Formula, Symmetry, Case, Method, Remark, Result
trigonal ordered Hf1.5Zr0.5CSn, "P3m1, trigonal", -, r2SCAN, -, ΔHf -0.88 eV atom⁻¹
CaRhGeSi2, I4mm, "neutral Ca vacancy, 25-atom cell, from the pure elements", PBEsol, -, ΔEf 3.52 eV
Ni5Cu3In4, P3m1, "Pb substituting for In (next to 3 Cu, 3 In and 8 Ni), 1 in 12", LDA, doubtful: it includes the strain energy of another functional's geometry, energy of substitution 1.01 eV
tetragonal Rh5BeMg2B2, "P4/mbm, tetragonal", "Ga dopant on a B site, on 1 of 8 sublattice sites", optPBE-vdW, -, energy of substitution 1.42 eV